At the r2SCAN level, a Ga atom (bonded to 4 O; 2.95 Å from the defect) at interstitial H (charge -1; as a hydroxyl; nearest metals Zn at 2.5 Å, In at 2.7 Å, Ga at 2.9 Å, In at 3.0 Å and In at 3.0 Å) in non-crystalline InGaZnO₄ formed by cooling at 270 kelvin per picosecond (remark: not checked against measurements; a learned potential made the glass; it may ionize in a larger cell; metals trap two of the electrons, and in HSE06 such forms are almost never as stable as charge +1; without the cell's charged background, about 0.2 eV higher per unit of positive charge; with the core hole its sign may differ) shows an initial-state Ga 1s binding-energy shift (relative to its element's mean in the defect-free film) of -0.18 eV and an initial-state Ga 1s binding-energy shift (relative to the same atom without the defect) of -0.15 eV.